| compound | system | method | remark | result |
|---|---|---|---|---|
| α-cristobalite SiO2(101) with a single-silanol density of 4.9 nm⁻² | reaction O-SiH2(NEt2)* + H → O-SiH2(NEtCHMe)* + H2 (hydrogen abstraction by a radical; following O-H* + SiH2(NEt2)2 → O-SiH2(NEt2)* + HNEt2; the grafted Si is bonded to one O of the surface), 1.63 nm² supercell | r2SCAN+rVV10 | charges from the smooth valence density | Bader charge Q_B (reacting C, TS) 0.31 e |
| diamond(111), with one H on each top C atom | reaction C-H* + SiMe3(NMe2) → C-SiMe3* + HNMe2 (ligand exchange on a hydrogen-ended surface), 0.88 nm² surface cell | r2SCAN+rVV10 | a structure isn't fully relaxed | QTAIM (Bader) charge of the reacting C atom at the transition state -0.17 e; QTAIM (Bader) charge of the reacting H atom at the transition state 0.40 e; QTAIM (Bader) charge of the reacting Si atom at the transition state 2.32 e; QTAIM (Bader) charge of the reacting N atom at the transition state -1.14 e |
| clean Ru(0001) | reaction Ru(EtCp)2 → C14H17Ru* + H* (by C-H scission; Ru(EtCp)2 = bis(ethylcyclopentadienyl)ruthenium) at a full inhibitor layer of trimethoxy(propyl)silane (bound by Si(nPr)(OMe)3 → SiC6H15O3* + ½ H2; 1.9 per nm²), 1.57 nm² supercell | r2SCAN+rVV10 | an unconfirmed saddle | partial charge of the reacting C atom at the transition state from Bader analysis -0.16 e; partial charge of the reacting H atom at the transition state from Bader analysis -0.04 e |
| bare Pt(111) | reaction Hf(NMe2)4 → C8H23HfN4* + H* (by C-H scission; Hf(NMe2)4 = tetrakis(dimethylamido)hafnium) at a full inhibitor layer of trimethoxy(propyl)silane (bound by Si(nPr)(OMe)3 → SiC6H15O3* + ½ H2; 1.8 per nm²), 1.67 nm² cell | r2SCAN+rVV10 | - | partial charge of the reacting C atom at the transition state from Bader analysis 0.46 e; partial charge of the reacting H atom at the transition state from Bader analysis 0.00 e |
| clean W(110) | reaction Mo(PhEt)2 → C16H19Mo* + H* (by C-H scission; Mo(PhEt)2 = bis(ethylbenzene)molybdenum) at a full inhibitor layer of bis(dimethylamino)dimethylsilane (bound by SiMe2(NMe2)2 → SiC4H12N* + C2H6N*; 1.3 per nm²), 1.48 nm² supercell | r2SCAN+rVV10 | the inhibitors move aside, over an unknown barrier | partial charge of the reacting C atom at the transition state from Bader analysis -0.23 e; partial charge of the reacting H atom at the transition state from Bader analysis -0.14 e |
| clean TiN(100) | reaction Hf(NMe2)4 → C8H23HfN4* + H* (by C-H scission, on the surface's metal atoms; Hf(NMe2)4 = tetrakis(dimethylamido)hafnium) at a full inhibitor layer of butanal (bound by butanal → C4H7O* + ½ H2; 5.6 per nm²), less one molecule per cell,, 1.78 nm² supercell | r2SCAN+rVV10 | an unconfirmed saddle | partial charge of the reacting C atom at the transition state from Bader analysis 0.19 e; partial charge of the reacting H atom at the transition state from Bader analysis -0.28 e |
| clean Co(0001) | reaction Ru(tmm)(CO)3 → C7H5O3Ru* + H* (by C-H scission; Ru(tmm)(CO)3 = tricarbonyl(trimethylenemethane)ruthenium) at a full inhibitor layer of ethanol (bound by EtOH → C2H5O* + ½ H2; 5.4 per nm²), 1.47 nm² supercell | r2SCAN+rVV10 | an unconfirmed saddle; the inhibitors move aside, over an unknown barrier | partial charge of the reacting C atom at the transition state from Bader analysis -0.44 e; partial charge of the reacting H atom at the transition state from Bader analysis -0.11 e |
| H-terminated 4H-SiC(0001) (one H per surface Si atom) | etch step (*C)3SiH + H2O(g) → (*C)2SiH(OH) + *CH (H2O breaking the Si-C back bond), 0.98 nm² surface cell | r2SCAN+rVV10 | on the hexagonally stacked one of this polytype's two terraces; charges from the smooth valence density | net atomic charge of the reacting C in the TS from Bader analysis -2.58 e; net atomic charge of the reacting Si in the TS from Bader analysis 2.79 e; net atomic charge of the reacting O in the TS from Bader analysis -1.40 e; net atomic charge of the reacting H in the TS from Bader analysis 0.52 e |
| bare Rh(111) | reaction OMe* → O* + CH3* (ligand's decomposition on a metal; following MeOH → OMe* + H), 0.99 nm² cell | r2SCAN+rVV10 | r2SCAN+rVV10's magnetism here may be an artefact | QTAIM (Bader) charge of the reacting C atom at the transition state 0.05 e; QTAIM (Bader) charge of the reacting O atom at the transition state -0.79 e |
| a-Si3N4 surface bearing 4.3 NH2 groups and 4.3 NH groups per nm² | reaction [C5H8O2]H* + RuO4 → [C5H8O2]ORuO2(OH)* at a full inhibitor layer of pivalic acid (bound by tBuCOOH + NH2* → C5H9O2* + NH3; 3.4 per nm²), less one molecule per cell,, 1.16 nm² supercell | r2SCAN+rVV10 | an unconfirmed saddle; one patch of a glass that a learned potential made; the slab has a lower form | partial charge of the reacting C atom at the transition state from Bader analysis -0.10 e; partial charge of the reacting H atom at the transition state from Bader analysis 0.42 e |
| bare Mo(110) | reaction IMe → C5H7N2* + H* (by C-H scission; IMe = 1,3-dimethylimidazol-2-ylidene), 1.12 nm² cell | r2SCAN+rVV10 | - | partial charge of the reacting C atom at the transition state from Bader analysis 0.22 e; partial charge of the reacting H atom at the transition state from Bader analysis -0.20 e |
| clean Ir(111) | reaction Ru(EtCp)2 → C14H17Ru* + H* (dissociative adsorption), 1.02 nm² surface cell | r2SCAN+rVV10 | other bonds change too | QTAIM (Bader) charge of the reacting C atom at the transition state -0.12 e; QTAIM (Bader) charge of the reacting H atom at the transition state 0.06 e |
| clean Cu(111) | reaction Hf(OiPr)4 → C12H27HfO4* + H* (by C-H scission; Hf(OiPr)4 = tetraisopropoxohafnium) at a full inhibitor layer of acetylacetone (enol) (bound by Hacac → C5H7O2* + ½ H2; 2.7 per nm²), 1.48 nm² supercell | r2SCAN+rVV10 | an unconfirmed saddle; the inhibitors move aside, over an unknown barrier | partial charge of the reacting C atom at the transition state from Bader analysis 0.82 e; partial charge of the reacting H atom at the transition state from Bader analysis -0.26 e |
| clean NiAl(110) | reaction aniline → C6H6N* + H* (by C-H scission), 0.92 nm² supercell | r2SCAN+rVV10 | - | partial charge of the reacting C atom at the transition state from Bader analysis -0.18 e; partial charge of the reacting H atom at the transition state from Bader analysis -0.12 e |
| OH-terminated amorphous Al2O3 (7.2 OH nm⁻²) | reaction O-[C2H5]* + MoO2Cl2 → O-MoOCl2(O[C2H5])* at a full inhibitor layer of iodoethane (bound by EtI + H* → C2H5* + HI; 4.5 per nm²), less one molecule per cell,, 1.11 nm² supercell | r2SCAN+rVV10 | one patch of a glass that a learned potential made; the slab has a lower form | partial charge of the reacting C atom at the transition state from Bader analysis 0.11 e; partial charge of the reacting Mo atom at the transition state from Bader analysis 2.60 e |